Calculated properties

Calculations on the (103) facet of tetragonal barium molybdenum oxide (Ba4Mo3O10) (I4/mmm) (top layer O, then MoO, O, BaO, MoO and O and, on the other side, top layer Ba, then O, O, MoO and Ba) with r2SCAN meta-GGA yield a mean surface energy of 1.34 J/m² and a mean tensile surface stress averaged over directions of 0.5 N/m.
With r2SCAN meta-GGA, we obtain for the (100) facet of tetragonal La-Ag-In-Ga compound La2Ag3InGa4 (P-4m2) (top layer LaAg2Ga2, then LaAgInGa2 and, on the other side, top layer LaAgInGa2, then LaAg2Ga2) a mean surface energy of 1.08 J/m² and a mean tensile surface stress averaged over directions of 1.6 N/m.
With r2SCAN meta-GGA, we obtain for the (012) facet of monoclinic Zr-Co-Rh compound Zr4Co3Rh (Pm) (top layer CoRh, then 2 Zr and, on the other side, top layer 2 Co, then 2 Zr) a mean surface energy of 1.77 J/m² and a mean tensile surface stress averaged over directions of 1.9 N/m.
Calculations on the (100) facet of tetragonal Ti-Rh-Ga compound TiRh4Ga3 (P4/mmm) (top layer TiRh2Ga, then Rh2Ga2 and, on the other side, top layer Rh2Ga2, then TiRh2Ga) with r2SCAN meta-GGA yield a mean surface energy of 1.62 J/m² and a mean tensile surface stress averaged over directions of 5.4 N/m.
With r2SCAN meta-GGA, we obtain for the (111) surface of Mn2TaAl (Fm-3m) (ending in half a plane of Mn over Ta and, on the other side, ending in half a plane of Mn over Al) a mean surface energy of 2.33 J/m² and a mean tensile surface stress averaged over directions of 1.1 N/m.
Calculations on the (111) facet of cubic tantalum ruthenium arsenide (TaRuAs) (F-43m) (top layer As, then Ru and, on the other side, top layer Ta, then Ru) with r2SCAN meta-GGA yield a mean surface energy of 2.11 J/m² and a mean tensile surface stress averaged over directions of 0.7 N/m.
Calculations on the (001) facet of monoclinic Sr2MnMoO6 (top layer O, then 2 Sr and, on the other side, top layer 2 O, then MnMo) with r²SCAN+U yield a mean surface energy of 1.13 J/m², a filled surface states above valence top of 0.38 eV and a mean tensile surface stress averaged over directions of 1.4 N/m.
With r2SCAN meta-GGA, we obtain for the (011) facet of monoclinic cobalt nickel silicide (CoNi3Si4) (Pm) (top layer 2 Si, then 2 Ni and, on the other side, top layer 2 Si, then CoNi) a mean surface energy of 1.84 J/m² and a mean tensile surface stress averaged over directions of -0.8 N/m.
With r2SCAN meta-GGA, we obtain for the (100) surface of Mn4Al13Si4 (F-43m) (ending in half a plane of Al over 5 Al, Al, 2 Si, 2 Mn and Al and, on the other side, ending in half a plane of Al over 2 Si, 2 Mn and Al) a mean surface energy of 1.45 J/m² and a mean tensile surface stress averaged over directions of 1.3 N/m.
Calculations on the (011) facet of orthorhombic Zr-W-Mo compound ZrWMo (Imma) (top layer Zr, then W and, on the other side, top layer WMo2, then Zr) with r2SCAN meta-GGA yield a mean surface energy of 3.04 J/m² and a mean tensile surface stress averaged over directions of 2.3 N/m.
Calculations on the (001) facet of orthorhombic lanthanum platinum germanide (La2Pt3Ge) (Pmm2) (top layer Pt, then La) with r2SCAN meta-GGA yield a mean surface energy of 1.34 J/m² and a mean tensile surface stress averaged over directions of 1.5 N/m.
With r²SCAN+rVV10, we obtain for the (001) surface of BeSiSb2 (I-42d) (ending in half a plane of BeSi over 2 Sb) a mean surface energy of 1.00 J/m², an empty surface states below conduction bottom of 0.30 eV and a mean tensile surface stress averaged over directions of 1.2 N/m.
Calculations on the (01-12) facet of rhombohedral Y-Rh-Pt compound Y2Rh3Pt (R-3m) (top layer Y, then RhPt and, on the other side, top layer 2 Rh, then Y) with r2SCAN meta-GGA yield a mean surface energy of 1.94 J/m² and a mean tensile surface stress averaged over directions of 2.1 N/m.
With r2SCAN meta-GGA, we obtain for the (111) facet of orthorhombic lanthanum nickel carbide (Amm2) (top layer C, then C and La and, on the other side, top layer Ni, then La) a mean surface energy of 1.16 J/m² and a mean tensile surface stress averaged over directions of 0.2 N/m.
With r2SCAN meta-GGA, we obtain for the (10-13) facet of trigonal BiPtTeO6 (P-31c) (top layer O, then TeO2 and, on the other side, top layer O, then PtO2) a mean surface energy of 0.45 J/m² and a mean tensile surface stress averaged over directions of 1.4 N/m.
Calculations on the (10-11) facet of hexagonal Co-Ni compound CoNi7 (P-6m2) (top layer 2 Ni, then 2 Ni and CoNi and, on the other side, top layer 2 Ni, then CoNi) with r2SCAN meta-GGA yield a mean surface energy of 2.45 J/m² and a mean tensile surface stress averaged over directions of 1.9 N/m.
Calculations on the (100) facet of monoclinic barium strontium arsenide (BaSrAs6) (Cm) (top layer 2 As, then 2 As and Ba and, on the other side, top layer 2 As, then Sr) with r²SCAN+rVV10 yield a mean surface energy of 0.57 J/m² and a mean tensile surface stress averaged over directions of 0.6 N/m.
With r2SCAN meta-GGA, we obtain for the (111) facet of inverse Heusler Fe2CoGa (top layer half a plane of Fe, then Ga and, on the other side, top layer half a plane of Fe, then Fe and Co) a mean surface energy of 2.19 J/m² and a mean tensile surface stress averaged over directions of 2.2 N/m.
Calculations on the (100) surface of La2Ni4GaP3 (P-4m2) (ending in LaNi2P2 over LaNi2GaP and, on the other side, ending in LaNi2GaP over LaNi2P2) with r2SCAN meta-GGA yield a mean surface energy of 1.23 J/m² and a mean tensile surface stress averaged over directions of 2.7 N/m.
With r2SCAN meta-GGA, we obtain for the (100) facet of tetragonal Y-Sc-Ag compound Y3ScAg4 (P4/mmm) (top layer Y3Sc, then 4 Ag and, on the other side, top layer 4 Ag, then Y3Sc) a mean surface energy of 1.30 J/m² and a mean tensile surface stress averaged over directions of 0.8 N/m.
With r2SCAN meta-GGA, we obtain for the (0001) facet of delta-U2Ti (top layer Ti, then 2 U and, on the other side, top layer 2 U, then Ti) a mean surface energy of 2.37 J/m² and a mean tensile surface stress averaged over directions of 1.9 N/m.
Calculations on the (311) facet of cubic nickel gallium chromium selenide (NiGaCr4Se8) (F-43m) (top layer Se (out of 3 Se), then Se, Ga and 2 Cr and, on the other side, top layer Cr, then 2 Se (out of 3 Se) and Cr) with r2SCAN meta-GGA yield a mean surface energy of 0.62 J/m² and a mean tensile surface stress averaged over directions of -0.1 N/m.
Calculations on the (111) surface of ScZr3N (Pm-3m) (ending in N over ScZr3 and, on the other side, ending in ScZr3 over N) with r2SCAN meta-GGA yield a mean surface energy of 1.74 J/m² and a mean tensile surface stress averaged over directions of -1.8 N/m.
With r2SCAN meta-GGA, we obtain for the (101) surface of Sc4Bi2O (I4/mmm) (ending in Bi over Sc and, on the other side, ending in Sc over ScO) a mean surface energy of 1.05 J/m² and a mean tensile surface stress averaged over directions of 1.5 N/m.